| formula | symmetry | experiment | method | result |
|---|---|---|---|---|
| RbBrF6 | R-3 | - | r²SCAN | net moment 0.00 μB per atom |
| Mo2BC | Cmcm | density 8.74 g/cm³ (from unit cell) | r2SCAN+rVV10 | density 8.67 g/cm³; energy above competing phases 64 meV/atom; cohesive energy 6.80 eV/atom; states at Fermi level 0.36 per eV per atom |
| FeSnSe2 | Pmmn | - | r²SCAN | mean electron mass 3.57 electron masses |
| YCo2SnC | Cmcm | - | r²SCAN | share of sunlight that a flat surface absorbs 49 %; plasmonic quality −ε1/ε2 at 532 nm 0.03; reflectance at 532 nm 49 %; transmittance of daylight through a film 10 nm thick 26 %; contrast of the reflectance between polarisations at 532 nm 23 points |